First-principles data

With r2SCAN+rVV10, we obtain for Ag3KTe2 [C2/m] a hole effective mass along b of 0.20 m0, an effective mass of holes at 6° to the ab-plane normal of 2.0 m0 and a hole eff. mass (6° from a) of 4.9 m0.